Computed values

cubic cesium sodium iron chloride, (110) slab, 10.9 Å film by DFT-PBEsol -> surface energy 0.21 J/m2
AgRu [R-3m], (11-20) surface, 6.8 Å film by DFT-PBEsol -> surface energy 1.81 J/m2
CaZnSn intermetallic [F-43m, #216], (110) slab, 4.7 Å film by DFT-r2SCAN -> surface energy 0.82 J/m2
NbAu2Zn3 [P4/mmm], (101) surface, 8.3 Å film by WC (remark: doubtful: it includes the strain energy of another functional's geometry) -> surface energy 1.97 J/m2
calcium zirconium tin sulfide Ca2ZrSnS6 [P2_1/c, #14], (010) slab, 10.5 Å film by PET-OMAD-S (machine-learned potential) -> surface energy 0.58 J/m2
Co2Pt [I4/mmm], (110) surface, 9.3 Å film by MACE-MPA-0 (machine-learned potential) -> surface energy 2.14 J/m2
nickel gold antimonide NiAu2Sb6 [P-31m, #162], (11-20) slab, 13.6 Å film by optB88-vdW (remark: doubtful: it includes the strain energy of another functional's geometry) -> surface energy 0.67 J/m2
RhPt3Pd3 intermetallic [R-3, #148], (10-11) slab, 11.4 Å film by DFT-r2SCAN -> surface energy 2.24 J/m2